{"formula": "gaseous OsF4", "case": "name: osmium tetrafluoride", "xc": "binary-encounter-Bethe (BEB) theory on Hartree-Fock orbitals with an ωB97M-V threshold", "remark": "not checked against measurements; Hartree-Fock's electronic state may differ from DFT's; a ground state's spin is unsure", "total electron ionization cross section at 12 eV [Å²]": 0.00531, "total electron ionization cross section at 15 eV [Å²]": 0.0759, "total electron ionization cross section at 20 eV [Å²]": 0.637, "total electron ionization cross section at 30 eV [Å²]": 2.94, "total electron ionization cross section at 50 eV [Å²]": 5.60, "total electron ionization cross section at 70 eV [Å²]": 6.80}
{"formula": "gaseous NiOCl", "case": "name: chlorooxonickel", "xc": "binary-encounter-Bethe (BEB) theory on Hartree-Fock orbitals with an ωB97M-V threshold", "remark": "not checked against measurements; its ionization threshold is unsure; Hartree-Fock's electronic state may differ from DFT's", "total electron ionization cross section at 12 eV [Å²]": 0.118, "total electron ionization cross section at 15 eV [Å²]": 0.867, "total electron ionization cross section at 20 eV [Å²]": 2.39, "total electron ionization cross section at 30 eV [Å²]": 4.53, "total electron ionization cross section at 50 eV [Å²]": 6.48, "total electron ionization cross section at 70 eV [Å²]": 7.04}
{"formula": "gaseous IrF3(NH2)", "case": "name: amidotrifluoroiridium", "xc": "binary-encounter-Bethe (BEB) theory on Hartree-Fock orbitals with an ωB97M-V threshold", "remark": "not checked against measurements; its ionization threshold is unsure; Hartree-Fock's electronic state may differ from DFT's", "total electron ionization cross section at 12 eV [Å²]": 0.0646, "total electron ionization cross section at 15 eV [Å²]": 0.349, "total electron ionization cross section at 20 eV [Å²]": 1.52, "total electron ionization cross section at 30 eV [Å²]": 4.46, "total electron ionization cross section at 50 eV [Å²]": 7.57, "total electron ionization cross section at 70 eV [Å²]": 8.82}
{"formula": "gaseous tBuCl", "case": "name: tert-butyl chloride", "xc": "binary-encounter-Bethe (BEB) theory on Hartree-Fock orbitals with an ωB97M-V threshold", "remark": "not checked against measurements", "total electron ionization cross section at 12 eV [Å²]": 0.343, "total electron ionization cross section at 15 eV [Å²]": 1.45, "total electron ionization cross section at 20 eV [Å²]": 4.49, "total electron ionization cross section at 30 eV [Å²]": 9.09, "total electron ionization cross section at 50 eV [Å²]": 13.0, "total electron ionization cross section at 70 eV [Å²]": 13.8}
{"formula": "gaseous YCl3(AsH3)", "case": "name: (arsine)trichloroyttrium", "xc": "binary-encounter-Bethe (BEB) theory on Hartree-Fock orbitals with an ωB97M-V threshold", "remark": "not checked against measurements; its ionization threshold is unsure; Hartree-Fock's electronic state may differ from DFT's", "total electron ionization cross section at 12 eV [Å²]": 0.235, "total electron ionization cross section at 15 eV [Å²]": 2.72, "total electron ionization cross section at 20 eV [Å²]": 7.48, "total electron ionization cross section at 30 eV [Å²]": 13.2, "total electron ionization cross section at 50 eV [Å²]": 17.4, "total electron ionization cross section at 70 eV [Å²]": 18.0}
{"formula": "gaseous Si(OH)3(OMe)", "case": "name: trihydroxy(methoxy)silane", "xc": "binary-encounter-Bethe (BEB) theory on Hartree-Fock orbitals with an ωB97M-V threshold", "remark": "not checked against measurements", "total electron ionization cross section at 12 eV [Å²]": 0.0840, "total electron ionization cross section at 15 eV [Å²]": 0.523, "total electron ionization cross section at 20 eV [Å²]": 2.44, "total electron ionization cross section at 30 eV [Å²]": 6.17, "total electron ionization cross section at 50 eV [Å²]": 9.87, "total electron ionization cross section at 70 eV [Å²]": 11.2}
{"formula": "gaseous Al(NCO)3", "case": "name: tris(isocyanato)aluminium", "xc": "binary-encounter-Bethe (BEB) theory on Hartree-Fock orbitals with an ωB97M-V threshold", "remark": "not checked against measurements", "total electron ionization cross section at 12 eV [Å²]": 0.0643, "total electron ionization cross section at 15 eV [Å²]": 0.895, "total electron ionization cross section at 20 eV [Å²]": 2.88, "total electron ionization cross section at 30 eV [Å²]": 7.28, "total electron ionization cross section at 50 eV [Å²]": 11.7, "total electron ionization cross section at 70 eV [Å²]": 13.3}
{"formula": "gaseous Ni(OAc)2", "case": "name: bis(acetato)nickel", "xc": "binary-encounter-Bethe (BEB) theory on Hartree-Fock orbitals with an ωB97M-V threshold", "remark": "not checked against measurements; Hartree-Fock's electronic state may differ from DFT's; a ground state's spin is unsure", "total electron ionization cross section at 12 eV [Å²]": 0.287, "total electron ionization cross section at 15 eV [Å²]": 1.11, "total electron ionization cross section at 20 eV [Å²]": 3.72, "total electron ionization cross section at 30 eV [Å²]": 8.65, "total electron ionization cross section at 50 eV [Å²]": 13.7, "total electron ionization cross section at 70 eV [Å²]": 15.5}
{"formula": "gaseous AsOCl3", "case": "name: trichlorooxoarsenic", "xc": "binary-encounter-Bethe (BEB) theory on Hartree-Fock orbitals with an ωB97M-V threshold", "remark": "not checked against measurements", "total electron ionization cross section at 12 eV [Å²]": 0.104, "total electron ionization cross section at 15 eV [Å²]": 0.924, "total electron ionization cross section at 20 eV [Å²]": 3.77, "total electron ionization cross section at 30 eV [Å²]": 8.03, "total electron ionization cross section at 50 eV [Å²]": 11.8, "total electron ionization cross section at 70 eV [Å²]": 12.7}
{"formula": "gaseous V(O)Me3", "case": "name: trimethyloxovanadium", "xc": "binary-encounter-Bethe (BEB) theory on Hartree-Fock orbitals with an ωB97M-V threshold", "remark": "not checked against measurements; Hartree-Fock's electronic state may differ from DFT's", "total electron ionization cross section at 12 eV [Å²]": 0.543, "total electron ionization cross section at 15 eV [Å²]": 1.61, "total electron ionization cross section at 20 eV [Å²]": 4.72, "total electron ionization cross section at 30 eV [Å²]": 9.15, "total electron ionization cross section at 50 eV [Å²]": 12.9, "total electron ionization cross section at 70 eV [Å²]": 13.9}
{"formula": "gaseous SiH2FI", "case": "name: fluoroiodosilane", "xc": "binary-encounter-Bethe (BEB) theory on Hartree-Fock orbitals with an ωB97M-V threshold", "remark": "not checked against measurements", "total electron ionization cross section at 12 eV [Å²]": 0.632, "total electron ionization cross section at 15 eV [Å²]": 1.99, "total electron ionization cross section at 20 eV [Å²]": 4.10, "total electron ionization cross section at 30 eV [Å²]": 6.97, "total electron ionization cross section at 50 eV [Å²]": 8.95, "total electron ionization cross section at 70 eV [Å²]": 9.18}
{"formula": "gaseous TaCl5", "case": "name: tantalum pentachloride", "xc": "binary-encounter-Bethe (BEB) theory on Hartree-Fock orbitals with an ωB97M-V threshold", "remark": "not checked against measurements; Hartree-Fock's electronic state may differ from DFT's", "total electron ionization cross section at 12 eV [Å²]": 0.135, "total electron ionization cross section at 15 eV [Å²]": 1.55, "total electron ionization cross section at 20 eV [Å²]": 6.11, "total electron ionization cross section at 30 eV [Å²]": 12.2, "total electron ionization cross section at 50 eV [Å²]": 17.2, "total electron ionization cross section at 70 eV [Å²]": 18.2}